Simulation summary

Q: What does rev-vdW-DF2 give for substitutional Sb on one Si site 4.5 Å below the Si-terminated IrSi(011) surface (indexed with b < a < c) (remark: this method missed its lab check on pure metals; a whole plane shifted sideways, so it may depend on the slab's size)?
A: The substitution energy (Sb taken from gaseous SbH3 minus 3/2 H2, Si returned to solid Si) is -0.09 eV.

Q: What does r2SCAN+rVV10 on rescaled rev-vdW-DF2 geometries give for one B dopant at a first-layer W lattice site of the W(110) slab (remark: the same calculation in rev-vdW-DF2 missed its lab check on pure metals)?
A: The substitution energy (B taken from gaseous BH3 minus 3/2 H2, W returned to solid W) is 0.01 eV and the segregation energy (from the like site 4.4 Å deep, negative if this site is favored) is -1.84 eV.

Task: estimate the DFT (r2SCAN) result for Hf at an Ti site in a-Ti$_{42}$C$_{17}$N$_{41}$ (averaged over the different sites) (remark: not checked against measurements; a learned potential made the glass).
Answer: substitution energy (against bulk Hf and bulk Ti) 0.19 eV

Task: estimate the RPBE on rescaled rev-vdW-DF2 geometries result for Al-terminated θ-CuAl$_2$(001) with one Cu atom 3.5 Å below the surface replaced by S (S displaced from the lattice site after relaxation) (remark: the same calculation in rev-vdW-DF2 missed its lab check on pure metals; a host atom moved far off its site).
Answer: substitution energy (S taken from gaseous H2S minus H2, Cu returned to solid Cu) 1.75 eV

Q: What does RPBE on rescaled rev-vdW-DF2 geometries give for one Br dopant at a first-layer Mo lattice site of the Mo(110) slab (Br displaced from the lattice site after relaxation) (remark: the same calculation in rev-vdW-DF2 missed its lab check on pure metals)?
A: The substitution energy (Br taken from gaseous HBr minus ½ H2, Mo returned to solid Mo) is -0.83 eV and the segregation energy (from the like site 4.4 Å deep, negative if this site is favored) is -4.92 eV.

Task: estimate the r2SCAN+rVV10 on rescaled rev-vdW-DF2 geometries result for the Si-on-Nb antisite defect 0.7 Å under the Si-terminated (10-12) face of NbSi$_2$ (remark: the same calculation in rev-vdW-DF2 missed its lab check on pure metals; metastable, as a structure with a displaced host atom lies lower).
Answer: substitution energy (Si taken from solid Si, Nb returned to solid Nb) 2.73 eV and segregation energy (from the like site 4.1 Å deep, negative if this site is favored) -1.71 eV

Q: What does RPBE on rescaled rev-vdW-DF2 geometries give for substitutional Ru at the Zr site 4.3 Å below the Si-terminated ZrSi$_2$(021) surface (axes c < a < b) (remark: the same calculation in rev-vdW-DF2 missed its lab check on pure metals)?
A: The substitution energy (Ru taken from solid Ru, Zr returned to solid Zr) is 2.58 eV and the segregation energy (from the like site 4.6 Å deep, negative if this site is favored) is 0.09 eV.

Task: estimate the r2SCAN+rVV10 on rescaled rev-vdW-DF2 geometries result for Ti in place of one Al atom in the top plane of the Al-terminated RuAl(100) surface (remark: the same calculation in rev-vdW-DF2 missed its lab check on pure metals).
Answer: substitution energy (Ti taken from solid Ti, Al returned to solid Al) -0.18 eV and segregation energy (from the like site 5.8 Å deep, negative if this site is favored) 0.52 eV

Q: What does BEEF-vdW on rescaled rev-vdW-DF2 geometries give for Hf in place of one Ir atom 2.2 Å below the stepped Ir(211) surface (remark: the same calculation in rev-vdW-DF2 missed its lab check on pure metals)?
A: The substitution energy (Hf taken from solid Hf, Ir returned to solid Ir) is -2.81 eV and the segregation energy (from the like site 4.6 Å deep, negative if this site is favored) is -0.58 eV.

Task: estimate the r2SCAN+rVV10 on rescaled rev-vdW-DF2 geometries result for one Ag dopant at a first-layer Ta lattice site of the Ta(110) slab (remark: the same calculation in rev-vdW-DF2 missed its lab check on pure metals).
Answer: substitution energy (Ag taken from solid Ag, Ta returned to solid Ta) 0.03 eV and segregation energy (from the like site 4.6 Å deep, negative if this site is favored) -0.71 eV

Q: What does rev-vdW-DF2 give for Mo substituting for one Ti atom at a depth of 1.3 Å in Al-terminated γ-TiAl(110) (Miller indices in the 4-atom cell setting) (remark: this method missed its lab check on pure metals)?
A: The substitution energy (Mo taken from solid Mo, Ti returned to solid Ti) is 0.37 eV and the segregation energy (from the like site 4.2 Å deep, negative if this site is favored) is 0.05 eV.

Q: What does BEEF-vdW on rescaled rev-vdW-DF2 geometries give for substitutional Ag on one Si site 4.2 Å below the Si-terminated TaSi$_2$(10-12) surface (remark: the same calculation in rev-vdW-DF2 missed its lab check on pure metals)?
A: The substitution energy (Ag taken from solid Ag, Si returned to solid Si) is 2.55 eV.

Task: estimate the r2SCAN+rVV10 on rescaled rev-vdW-DF2 geometries result for Si in place of one Ti atom 2.8 Å below the Si/Ti-terminated C54-TiSi2(131) surface (a < b < c setting, Si relaxes off-site) (remark: the same calculation in rev-vdW-DF2 missed its lab check on pure metals; metastable, as a structure with a displaced host atom lies lower).
Answer: substitution energy (Si taken from solid Si, Ti returned to solid Ti) 4.01 eV and segregation energy (from the like site 4.6 Å deep, negative if this site is favored) -0.19 eV

Task: estimate the RPBE on rescaled rev-vdW-DF2 geometries result for O in place of one Si atom 2.5 Å below the Si-terminated tetragonal WSi2(112) surface (remark: the same calculation in rev-vdW-DF2 missed its lab check on pure metals; metastable, as a structure with a displaced host atom lies over 1 eV lower).
Answer: substitution energy (O taken from gaseous H2O minus H2, Si returned to solid Si) 3.53 eV and segregation energy (from the like site 4.4 Å deep, negative if this site is favored) -0.26 eV

Q: What does RPBE on rescaled rev-vdW-DF2 geometries give for O in place of one Ru atom 3.9 Å below the stepped Ru(10-15) surface (O relaxes off the site) (remark: the same calculation in rev-vdW-DF2 missed its lab check on pure metals)?
A: The substitution energy (O taken from gaseous H2O minus H2, Ru returned to solid Ru) is 3.93 eV.

Q: What does BEEF-vdW on rescaled rev-vdW-DF2 geometries give for the Zr_Ni defect 0.3 Å beneath the Ni/Si-terminated (111) surface of NiSi (axis convention b < a < c, Zr relaxes away from the substitutional site) (remark: the same calculation in rev-vdW-DF2 missed its lab check on pure metals; a host atom moved far off its site)?
A: The substitution energy (Zr taken from solid Zr, Ni returned to ferromagnetic solid Ni) is -0.30 eV.

Task: estimate the RPBE on rescaled rev-vdW-DF2 geometries result for substitutional Al at the Ni site 0.7 Å below the Si-terminated NiSi$_2$(111) surface (remark: the same calculation in rev-vdW-DF2 missed its lab check on pure metals).
Answer: substitution energy (Al taken from solid Al, Ni returned to ferromagnetic solid Ni) 1.93 eV

Task: estimate the BEEF-vdW on rescaled rev-vdW-DF2 geometries result for substitutional Mg on one Si site 1.5 Å below the Si-terminated CoSi$_2$(111) surface (remark: the same calculation in rev-vdW-DF2 missed its lab check on pure metals; the thin clean slab is slightly more stable with its upper planes slid; metastable, as the impurity lies lower away from the site).
Answer: substitution energy (Mg taken from solid Mg, Si returned to solid Si) 1.34 eV and segregation energy (from the like site 6.1 Å deep, negative if this site is favored) 0.13 eV

Task: estimate the r2SCAN+rVV10 on rescaled rev-vdW-DF2 geometries result for the Al/Sc-terminated (111) face of Al$_3$Sc with one arsenic atom substituted at a top-layer aluminum site (remark: the same calculation in rev-vdW-DF2 missed its lab check on pure metals; run without spin, though it may be magnetic).
Answer: substitution energy (As taken from gaseous AsH3 minus 3/2 H2, Al returned to solid Al) -1.66 eV and segregation energy (from the like site 4.9 Å deep, negative if this site is favored) -1.00 eV

Q: What does BEEF-vdW on rescaled rev-vdW-DF2 geometries give for N-terminated ε-TaN(10-11) with one Ta atom 0.6 Å below the surface replaced by P (P displaced from the lattice site after relaxation) (remark: the same calculation in rev-vdW-DF2 missed its lab check on pure metals)?
A: The substitution energy (P taken from gaseous PH3 minus 3/2 H2, Ta returned to solid Ta) is 0.68 eV.

Task: estimate the rev-vdW-DF2 result for Ru in place of one Si atom 4.4 Å below the Si-terminated tetragonal MoSi2(112) surface (Ru relaxes off the site) (remark: this method missed its lab check on pure metals).
Answer: substitution energy (Ru taken from solid Ru, Si returned to solid Si) 2.53 eV

Q: What does r2SCAN+rVV10 on rescaled rev-vdW-DF2 geometries give for Mo in place of one Si atom in the top plane of the Si-terminated PtSi(011) surface (axes b < a < c, Mo relaxes off the site) (remark: the same calculation in rev-vdW-DF2 missed its lab check on pure metals)?
A: The substitution energy (Mo taken from solid Mo, Si returned to solid Si) is 3.08 eV and the segregation energy (from the like site 5.1 Å deep, negative if this site is favored) is -0.25 eV.

Task: estimate the BEEF-vdW on rescaled rev-vdW-DF2 geometries result for the Al(111) slab with a single W-for-Al substitution at 4.7 Å depth (remark: the same calculation in rev-vdW-DF2 missed its lab check on pure metals).
Answer: substitution energy (W taken from solid W, Al returned to solid Al) -0.42 eV

Q: What does BEEF-vdW on rescaled rev-vdW-DF2 geometries give for S in place of one Al atom in the top plane of the Al-terminated Al3Ti(110) surface (remark: the same calculation in rev-vdW-DF2 missed its lab check on pure metals)?
A: The substitution energy (S taken from gaseous H2S minus H2, Al returned to solid Al) is -0.98 eV.